r2SCAN+rVV10 predicts that O2 on unterminated 4H-SiC(11-20) (coverage 0.93 per nm², intact) has a deformation energy of the surface of 0.98 eV, a deformation energy of the adsorbate of 1.93 eV, an interaction energy of the deformed adsorbate and surface of -5.58 eV, a nonlocal dispersion term of the adsorption energy of -0.16 eV, a zero-point energy change on adsorption of 0.07 eV and a highest harmonic wavenumber of the adsorbate of 943 cm-1.
r²SCAN gives Ga on Sn's site next to N on O's site in rutile SnO2 [P42/mnm] (charge +4, C1 symmetry, local vibrational mode: the 2nd highest of 4 found about its light atoms, an asymmetric O-N-O stretch) a share of the mode's kinetic energy (on the defect's N) of 0.66, a share of the mode's kinetic energy (on an O 1.27 Å from the defect's N) of 0.23, a share of the mode's kinetic energy (on an O 1.26 Å from the defect's N) of 0.10 and an angle of the motion from the c axis (for the defect's N) of 46 degrees.
HSE06 gives the Vac(O)–Nb(Hf) pair in baddeleyite-type HfO2 (charge -3, spin 1, on the O site with 3 Hf at a mean 2.08 Å, about C1 symmetry, nucleus: O with 2 Hf at 1.99 to 2.06 Å and 1 Nb at 2.10 Å, 2.1 Å from the atom with the most spin) (remark: the ground state is unsure) a net p spin on the atom (in its PAW sphere) of 0.005 electrons.
ωB97X-D3(BJ) gives the transition state of the gas-phase silylation Pt(MeCp)(CH3)3 + SiHCl3 → Pt(SiCl3)(MeCp)(CH3)2 + CH4 (singlet path) a H-C distance (forming bond) of 1.89 Å and a H-C Mayer bond order (forming bond) of 0.21.
LAK on r2SCAN geometries predicts that an O atom (bonded to 4 In; 2.96 Å from the defect) at an O vacancy holding two H (charge +2; as one H on metal and a hydroxyl; the missing O was bonded to 1 In and 2 Ga; nearest metals Ga at 2.0 Å, Ga at 2.1 Å, In at 2.4 Å, In at 3.0 Å and Ga at 3.7 Å) in amorphous In-Ga oxide (In:Ga = 2:1) (remark: such values missed their lab check; a learned potential made the glass) has a quadrupole coupling C_Q of ¹⁷O of 1.90 MHz.
r²SCAN predicts that a Ru atom (bonded to 9 Ru at 2.55 to 2.76 Å; in the electrode's outer plane) in a stack of Ru(0001)/a-Al2O3/Ru(0001) (remark: one small model of the interface; the stack has a lower, rebuilt form) has a Bader charge of Ru (ground state) of -0.03 e.
LDA on r2SCAN+rVV10 geometries gives the 6-cation-layer free-standing (001) slab of α-PbO2-structured GeO2 (Pbcn) (indexed on a 4.3 × 5.3 × 4.8 Å cell, bare) (remark: not checked against measurements) a surface energy (mean of both faces) of 1.57 J/m².
HSE06 gives a Fe(Y) center in C-type Y2O3 (charge +1, spin 2, on the Y site with 6 O at a mean 2.28 Å, about Ci symmetry, nucleus: Y with 6 O at 2.25 to 2.43 Å, 3.48 Å from the atom with the most spin, mean of 2 alike) a net spin on the atom (in its Voronoi cell) of 0.002 electrons, a net s spin on the atom (in its PAW sphere) of 0.001 electrons, a net p spin on the atom (in its PAW sphere) of 0.003 electrons and a net d spin on the atom (in its PAW sphere) of 0.001 electrons.